DFT results

| formula | space group | theory | result |
|---|---|---|---|
| Dy2Fe2AlGe4 | Cmce | GGA-PBE | volume per atom 17.4 Å³/atom |
| hcp Pd | P63/mmc | AM05 | mean magnitude of the group velocity on the Fermi surface 2.356 10⁵ m/s |
| HfTi2SiO8 | Pmmm | LAK | volume per atom 10.6 Å³/atom |
| Sr3Rh2O7 | I4/mmm | MACE-MPA-0 (machine-learned potential) | compression modulus 124 GPa |